DFT results

At the r²SCAN+rVV10 level, the Si_Al defect in rhombohedral CoAlF6 (space group R-3) (1 out of 4) (remark: doubtful: the run may have ended in a false, metastable or unconverged electronic or spin state) shows a DOS within ~0.4 eV of EF of 0.224 states/eV per atom, a DOS spin polarization near EF of -100 %, a net spin magnetisation per cell of 15 μB and a maximum spin magnetic moment on a single atom of 3.146 μB.
At the r²SCAN+rVV10 level, the V_O× defect in tetragonal Rb3PtO4 (space group I4/mmm) (32-atom supercell) shows a DOS within ~0.4 eV of EF of 0.752 states/eV per atom.
According to DFT-HSE06, the I_Te defect (site 2 of 2) in monoclinic La6GeTe3S2 (space group C2/m) (1 out of 9) has a DOS within ~0.4 eV of EF of 0.357 states/eV per atom.
At the r²SCAN+D3(BJ)-ATM level, the B_S defect in monoclinic LaCu2Bi2S2O4 (space group C2/m) (1 out of 8) shows a DOS within ~0.4 eV of EF of 0.206 states/eV per atom.
At the DFT-r2SCAN level, a neutral Pt vacancy in PtAgF6 (space group R-3) (32-atom cell) shows a DOS within ~0.4 eV of EF of 0.798 states/eV per atom.
At the DFT-PBEsol level, the As_Ge defect (site 1 of 4) in monoclinic LaYNi2Ge4 (space group C2) (1 out of 16) shows a DOS within ~0.4 eV of EF of 0.418 states/eV per atom.
According to rMS-RPBEl, hexagonal Ti3Ir2RhIn3 (space group P-62m) (remark: doubtful: the average over energy may be far from the value at the Fermi level itself, and can even change the other way) has a DOS within ~0.4 eV of EF of 0.529 states/eV per atom.
At the DFT-HSE06 level, the Au_Zn defect in tetragonal CaPtZnAl2 (space group I4mm) (1 out of 9) shows a DOS within ~0.4 eV of EF of 0.421 states/eV per atom.